Formula  System  Theory  Result
antipolar orthorhombic (Pbca) Hf0.75Zr0.25O2 with La on 12.5% of the cation sites and compensating vacancies on 3.12% of the O sites  stress-free, one quasi-random Hf21Zr7La4O62 cell  r2SCAN+rVV10  mean Bader charge of La 2.15 e; mean Bader charge of Hf 2.71 e; mean Bader charge of Zr 2.68 e; mean Bader charge of O -1.36 e
La/Mo-codoped Hf0.5Zr0.5O2 in the antipolar Pbca phase, 12.5 cation% La and 6.25 cation% Mo  relaxed lattice parameters and positions (zero stress), one Hf13Zr13La4Mo2O64 SQS, no configurational averaging  r2SCAN+rVV10  mean Bader charge of La 2.15 e; mean Bader charge of Hf 2.73 e; mean Bader charge of Zr 2.68 e; mean Bader charge of Mo 2.83 e; mean Bader charge of O -1.32 e
polar orthorhombic (Pca21) HfO2 with La on 12.5% of the cation sites and compensating vacancies on 3.12% of the O sites, with the dopants filling adjacent cation planes in turn, normal to the polar phase's b axis  stress-free, Hf28La4O62 cell  r2SCAN+rVV10  mean Bader charge of La 2.13 e; mean Bader charge of Hf 2.72 e; mean Bader charge of O -1.37 e
monoclinic (P21/c) HfO2 with La on 6.25% of the cation sites and V on 6.25% of the cation sites  stress-free, one quasi-random Hf28La2V2O64 cell  r2SCAN+rVV10  mean Bader charge of La 2.14 e; mean Bader charge of Hf 2.72 e; mean Bader charge of V 2.36 e; mean Bader charge of O -1.33 e